We ran rev-vdW-DF2//r2SCAN+rVV10 on WCl₅ adsorbed on low-cristobalite SiO₂(101) with a surface Si–CH₃ density of 4.9 nm⁻² (coverage 0.61 per nm², reacted: split into WCH3Cl4 (with CH3 from the surface, unbound) and Cl (on Si), 1 W-Cl bond opened) (remark: not checked against measurements; other products may be lower) and found that its reactive adsorption energy from the gas (negative if exothermic) is -0.29 eV.
We ran ωB97M-V//r2SCAN+rVV10 on Ti(NMe2)4 adsorbed on bare rutile TiO2(110) (coverage 0.87 per nm², reacted: split into TiC6H18N3 (on O and Ti) and C2H6N (on Ti), 1 Ti-N bond opened) (remark: not checked against measurements; depends on the slab's thickness; other products may be lower) and found that its reactive adsorption energy from the gas (negative if exothermic) is -3.64 eV.
We ran r2SCAN+rVV10 on EtOH adsorbed on bare tetragonal SrTiO3(001), SrO-ended (coverage 0.83 per nm², reacted: split into C2H5O (on Sr) and H (on O), 1 O-H bond opened) (remark: not checked against measurements; the real surface's reconstruction is left out) and found that its reactive adsorption energy from the gas (negative if exothermic) is -1.61 eV.
We ran HSE06-D3//r2SCAN+rVV10 on ZnEt2 adsorbed on Ge(100)-(2×1), with one SH and one H on each dimer, and every SH on the same side of the row (coverage 0.78 per nm², reacted: split into ZnC2H6S (with SH from the surface, unbound) and C2H5 (on Ge), 1 Zn-C bond opened) (remark: not checked against measurements; other products may be lower) and found that its reactive adsorption energy from the gas (negative if exothermic) is -1.25 eV.
We ran ωB97M-V//r2SCAN+rVV10 on SiH2I2 adsorbed on bare GaAs(110) (coverage 0.74 per nm², reacted: split into SiH2I (on As) and I (on Ga), 1 I-Si bond opened) (remark: the same calculation in r2SCAN+rVV10 missed its lab check; other products may be lower) and found that its reactive adsorption energy from the gas (negative if exothermic) is -1.81 eV.
We ran RPBE-D3//r2SCAN+rVV10 on Si₂Cl₆ adsorbate on a hydroxylated In₂O₃(111) surface (bixbyite structure) with a bridging OH coverage of 3.4 per nm² (coverage 0.56 per nm², reacted: split into SiCl2 (on O), SiOCl3 (with O from the surface, unbound) and Cl (on In), 1 Si-Si and 2 Si-Cl bonds opened and 1 Si-Cl bond formed) (remark: not checked against measurements; electrons probably enter the slab's conduction band, so it's sensitive to the cell and method; other products may be lower) and found that its reactive adsorption energy from the gas (negative if exothermic) is -3.73 eV.
We ran ωB97M-V//r2SCAN+rVV10 on trisilylamine adsorbed on Si(100)-(2×1), with one F on each dimer atom (coverage 0.85 per nm², reacted: split into Si3NH8F (with F from the surface, unbound) and H (on Si), 1 Si-H bond opened) (remark: not checked against measurements; other products may be lower) and found that its reactive adsorption energy from the gas (negative if exothermic) is -1.29 eV.